First-principles data

Q: What does PBEsol give for Mg₂HgZn₂Se₅ [R3m, rhombohedral] (+1% uniaxial strain parallel to [11-20])?
A: The volume is 25 Å3/atom.

Q: What does AM05 give for trirutile MgBi₂O₆ (+2% uniaxial strain parallel to [001])?
A: The volume is 13 Å3/atom.